Computed values

amorphous SiO2 with 4.1×10¹⁴ OH/cm², reaction O-[C3H9Si]* + Ru(acac)2(CO)2 → O-Ru(acac)(CO)2* + [C3H9Si]acac (Ru(acac)2(CO)2 = bis(acetylacetonato)dicarbonylruthenium) at a full inhibitor layer of (dimethylamino)trimethylsilane (bound by SiMe3(NMe2) + H* → SiC3H9* + C2H7N; 2.8 per nm²), less one molecule per cell,, 1.45 nm² cell, gas at 10 Pa by transition-state theory on rev-vdW-DF2//r²SCAN+rVV10 (remark: not checked against measurements; a higher saddle may lie on the way; crowded by its periodic images; one patch of a glass that a learned potential made; the slab has a lower form; with estimated vibrations) => log10 of the net rate per site in s⁻¹, ignoring competing reactions (150 °C) -34.7, log10 of the net rate per site in s⁻¹, ignoring competing reactions (250 °C) -28.8, log10 of the net rate per site in s⁻¹, ignoring competing reactions (350 °C) -24.8